First-principles data

crystal, system, method, remark, result
amorphous InGaO_x (In/Ga = 2/1), "O atom (bonded to 2 In and 1 Ga; 2.53 Å from the defect) at an O vacancy with one H 2.6 Å away (charge -1; as H on metal; the missing O was bonded to 3 In and 1 Ga; the metals nearest to the vacant site are In at 1.7 Å, Ga at 2.2 Å, In at 2.2 Å, Ga at 2.5 Å and Ga at 3.5 Å)", HSE06 on r²SCAN geometries, "such values missed their lab check; a learned potential made the glass; metals trap two of the electrons, and in HSE06 such forms are almost never as stable as charge +1", C_Q(¹⁷O) 5.91 MHz
bimolecular gas-phase exchange MoH2(O)Cl2 + BH3 → MoH3(O)Cl + BH2Cl, -, collision-limit rate theory on PBE0-D3(BJ)//ωB97X-D3(BJ), "not checked against measurements; no saddle was found, and the real rate may be far lower; the pair may lose H2 instead", upper-bound log₁₀[k∞(100 °C)/(cm³ molec⁻¹ s⁻¹)] -9.2; upper-bound log₁₀[k∞(200 °C)/(cm³ molec⁻¹ s⁻¹)] -9.2; upper-bound log₁₀[k∞(300 °C)/(cm³ molec⁻¹ s⁻¹)] -9.1; upper-bound log₁₀[k∞(400 °C)/(cm³ molec⁻¹ s⁻¹)] -9.1
"layer-ordered La-doped monoclinic HfO2 (P21/c), dopants on 12.5% of the cation sites filling adjacent cation planes in turn normal to the polar phase's a axis, with compensating vacancies on 3.12% of the O sites", "stress-free, Hf28La4O62 cell", HSE06 on r²SCAN+rVV10 geometries, not checked against measurements, energy above the polar orthorhombic phase (Pca2_1) -41.4 meV per formula unit
"initially bare Si(111), with adatoms and rest atoms (2×2), after adsorbing 10.4 Cl per nm²", 1.53 nm² cell, r²SCAN+rVV10, "a rebuilt layer, which a real surface needn't reach; from a provisional projection", "average back-bond ICOHP to Si before surface modification (bonds that stay intact, surface Si that receives 1 added Cl) -5.14 eV; mean ICOHP per intact Si–Si back bond in the modified surface, surface Si carrying 1 added Cl -5.51 eV"